Simulation summary

## (100)-oriented HfAu5 surface [Cmmm], 13.0 Å thick film
GGA-PBEsol results
remark: doubtful
DOS within ~0.2 eV of E_F: 0.477 states/eV per atom

## (10-10)-oriented TiPd7Cu4 surface [P-3m1], 11.1 Å thick film
BEEF-vdW results
remark: doubtful: the cell's symmetry or starting geometry may have kept it from a lower structure
DOS within ~0.2 eV of E_F: 0.529 states/eV per atom

## (010)-oriented Hf2Zr2NbN5 surface [Imm2], 9.0 Å thick film
HSE06 hybrid DFT results
DOS within ~0.2 eV of E_F: 0.263 states/eV per atom

## (10-11)-oriented Ta3Nb4Co6 surface [R-3m], 4.2 Å thick film
r2SCAN meta-GGA results
DOS within ~0.2 eV of E_F: 0.896 states/eV per atom
spin polarization around the Fermi energy: -18.35 %
maximum spin magnetic moment on a single atom: 1.451 μB

## CaIrO3 [Cmcm], (110) surface, 12.1 Å film
GGA-PBEsol results
DOS within ~0.2 eV of E_F: 0.542 states/eV per atom

## (100)-oriented Y2Cr2CSi2 surface [C2/m], 8.5 Å thick film
HSE06 hybrid DFT results
DOS within ~0.2 eV of E_F: 0.345 states/eV per atom
spin polarization around the Fermi energy: 10.89 %
maximum spin magnetic moment on a single atom: 3.248 μB

## Fe4NiAl5 [P4/mmm]
r2SCAN meta-GGA results
remark: doubtful: it relaxed to a cell whose proportions differ from the given one's by over 8%
DOS within ~0.2 eV of E_F: 0.643 states/eV per atom
spin polarization around the Fermi energy: -39.01 %
elastic stiffness c11: 98.16 GPa
elastic stiffness c12: 195.1 GPa
elastic stiffness c13: 58.73 GPa
elastic stiffness c33: 236.1 GPa

## La3Bi2Te [Immm], (001) surface, 13.8 Å film
HSE06 hybrid DFT results
DOS within ~0.2 eV of E_F: 0.440 states/eV per atom

## SrMg2Rh [Cmcm]
SOGGA results
DOS within ~0.2 eV of E_F: 0.501 states/eV per atom

## (10-10)-oriented CaLa2Ag6 surface [P6/mmm], 21.4 Å thick film
mBEEF results
DOS within ~0.2 eV of E_F: 0.657 states/eV per atom

## (101)-oriented SrCoZnP surface [P4/nmm], 3.5 Å thick film
r2SCAN meta-GGA results
remark: doubtful
DOS within ~0.2 eV of E_F: 0.593 states/eV per atom

## Ta2PdAl3 [P63/mmc], (10-10) surface, 4.5 Å film
HISS results
DOS within ~0.2 eV of E_F: 0.600 states/eV per atom

## NdNi2Ge2 [I4/mmm]
GGA-PBEsol results
DOS within ~0.2 eV of E_F: 2.204 states/eV per atom
spin polarization around the Fermi energy: 60.22 %
maximum spin magnetic moment on a single atom: 3.216 μB

## (11-20)-oriented RuCo5Ni surface [R3m], 5.0 Å thick film
GGA-PBEsol results
DOS within ~0.2 eV of E_F: 1.288 states/eV per atom
spin polarization around the Fermi energy: -45.09 %
maximum spin magnetic moment on a single atom: 1.895 μB

## AgZn2Ga [P4/mmm], (110) surface, 7.2 Å film
GGA-PBEsol results
DOS within ~0.2 eV of E_F: 0.289 states/eV per atom

## (11-20)-oriented TiNbMo surface [P3m1], 11.2 Å thick film
HSE03+SOC results
DOS within ~0.2 eV of E_F: 0.937 states/eV per atom